Simulation summary

## magnesium beryllium selenide (MgBeSe$_{2}$) (space group P$\bar{4}$m2)
HSE06+BSE results
refractive index at 589 nm with excitons: 2.504

## zirconium titanium platinum silicide (ZrTiPt$_{2}$Si$_{2}$) (space group P$\bar{4}$m2), (100) plane strained biaxially by -0.8%
DFT (PBEsol) results
remark: doubtful
static dielectric constant: 22

## In3Al4Sb7 (space group R3m)
r²SCAN+rVV10+SOC results
formation energy: -0.2 eV/atom

## NbW$_{2}$C$_{2}$N (space group Amm2)
SOGGA results
density of states within about 0.2 eV of the Fermi level: 0.135 states/eV per atom

## HfTiC2 (space group Pmmn)
AM05 results
formation energy: -0.9 eV/atom

## YRuCu intermetallic (space group Imma), (001) plane strained biaxially by -1%
PET-OMat-S (machine-learned potential) results
volume: 17 Å³/atom

## tantalum titanium molybdenum phosphide (TaTiMo$_{2}$P$_{4}$) (space group Amm2)
BEEF-vdW results
formation energy: -0.8 eV/atom

## Ca$_{4}$Pd$_{4}$ZnAg intermetallic (space group C2/m)
DFT (r2SCAN) results
volume: 21 Å³/atom

## lead tantalum oxide (PbTa$_{2}$O$_{6}$) (space group P4/mmm)
DFT (PBEsol) results
remark: doubtful
hole mass (harmonic mean over directions): 1.209 m_e

## ordered Hg$_{0.6}$Zn$_{0.4}$Te (space group I$\bar{4}$m2), uniaxial [001] strain of -2.4%
BEEF-vdW results
calculated band gap: 0.0 eV

## AgCuScAlS$_{4}$ (space group I$\bar{4}$)
DFT (PBEsol) results
mean electronic relative permittivity: 7.343
long-wavelength refractive index (mean over directions): 2.710

## Ru$_{2}$IrNi$_{2}$Al$_{5}$ intermetallic (space group P4mm)
DFT (PBEsol) results
volume: 13 Å³/atom